DD-PBE0 on HSE06 geometries predicts that the Mn_Si defect in zinc-blende CSi (3C polytype, charge -2, spin 5/2, about Td symmetry) has a total spin population on the C atoms of 0.39 electrons, a total spin population on the Mn atoms of 4.11 electrons and a total spin population on the Si atoms of 0.50 electrons.